First-principles data

* Y2IrPtGa4 (Amm2): r2SCAN density of states at the Fermi level with spin-orbit coupling 0.49 per eV per atom